At the r²SCAN+rVV10 level, the reaction Si-C + H2O → Si-OH + H-C of one molecule with one Si-C bond in hydrogenated amorphous silicon carbonitride (SiCN:H) with 39% H (modelled as Si36N22C28H54) (at one 1.89 Å bond picked for a low product, with the attacked Si bonded to 1 H, 1 N and 2 C, and the leaving C to 1 H and 3 Si at angles of 90°, 110° and 146° to the bond, in the product) (remark: the glass is a bond-switching model) shows a distance between the attacked Si and the leaving C of 3.71 angstrom, an interatomic distance from the attacked Si center to the O of the reacting molecule of 1.67 angstrom, a separation of the migrating hydrogen from the molecule-derived oxygen of 3.51 angstrom and a C···H distance (leaving atom to transferred atom) of 1.10 angstrom.